1. MgPt2 (space group I41/amd): GGA-PBEsol average DOS within approximately ±0.4 eV of the Fermi level 0.478 states/eV per atom
2. LiCaAs (space group Pnma), (001) slab, 3.9 Å thin film: HSE average distance from each atom to its closest neighbor 2.603 angstrom, z_max − z_min of the slab's atomic positions 2.793 angstrom, minimum distance between any two atoms 2.507 angstrom
3. Ti2Bi (space group I4/mmm), (100) slab, 6.1 Å thin film: HSE E_vac − EF 4.11 eV
4. Cr2Ag2SbS6 (space group C2/m), substitutional Nb on the Cr site, 1 of 6 replaced: HSE calculated widest gap in the density of states around EF 0.661 eV, calculated energy of the lowest unoccupied state relative to the highest occupied state 0.661 eV, total magnetic moment per cell 14 Bohr magnetons, largest atomic spin magnetic moment 2.926 Bohr magnetons
5. Zr4CN (space group I41md), (110) slab, 8.1 Å thin film: optB88-vdW average DOS within approximately ±0.2 eV of the Fermi level 0.887 states/eV per atom
6. B3N2As (space group I-4m2): r²SCAN volume 8.2 Å³ per atom
7. TiNi5As (space group P4/mmm), neutral Ti-site vacancy, 28-site supercell, all Δμ = 0 relative to the elemental phases: HSE (remark: doubtful: it includes the strain energy of another functional's geometry) formation energy 2.71 eV
8. Pt4Cu5Ge (space group P-1), (100) surface, 8.5 Å film: r²SCAN surface energy γ 1.74 J/m^2
9. In3P2As (space group Pm), neutral In-on-As antisite (site 2 of 2), 24-site supercell, all Δμ = 0 relative to the elemental phases: GGA-PBEsol (remark: doubtful) formation energy 1.98 eV
10. Sc2NS (space group P63/mmc): PET-MAD-S 1.6 (machine-learned potential) (remark: without LO-TO splitting) ω_max(Γ) 449 cm⁻¹
11. Pt2Ni8Ga (space group C2/m), (100) slab, 12.3 Å thin film: r²SCAN E_vac − EF 4.87 eV
12. Sc4Ge2O (space group I4/mmm), (100) slab, 10.3 Å thin film: r2SCAN+rVV10 surface energy γ 1.45 J/m^2